{"formula": "pristine Pt(111)", "case": "one impact of a neutral 4 eV Xe atom, incidence angle 45° from the surface normal, impact parameters 1.40 and 1.12 Å to two top-layer Pt atoms, slab at 0 K", "xc": "r2SCAN molecular dynamics", "remark": "not checked against measurements; one trajectory, not a mean", "kinetic energy retained by the reflected xenon [eV]": 2.40, "retained energy fraction of reflected Xe [%]": 59.9, "Xe reflection angle (from the surface normal) [°]": 57, "scattering angle of reflected Xe relative to the incident direction [°]": 78}